Formula, Symmetry, Case, Method, Remark, Result
α-quartz SiO2, -, "yttrium replacing silicon, charge +1, spin 1, about C1 symmetry, nucleus: O with 1 Si at 1.66 Å, with the most spin", r2SCAN on HSE06 geometries, "a lower, rearranged state exists; in a test radical the isotropic part was over 25% off the all-electron value", isotropic part of the ¹⁷O hyperfine tensor -55.0 MHz; ¹⁷O anisotropic HFCC A_aniso (A∥ = A_iso + 2A_aniso) -64.1 MHz
monoclinic HfO2, #14, "interstitial nickel atom, charge -1, spin 1/2, about C1 symmetry, nucleus: O with 4 Hf at 2.10 to 2.26 Å and 1 Ni at 2.14 Å, 2.14 Å from the atom with the most spin", DD-PBE0 on HSE06 geometries, this charge is never the stable one, isotropic part of the ¹⁷O hyperfine tensor -58.0 MHz; ¹⁷O anisotropic HFCC A_aniso (A∥ = A_iso + 2A_aniso) -10.6 MHz; ¹⁷O quadrupole coupling constant 1.53 MHz; local spin population from Voronoi analysis 0.069 electrons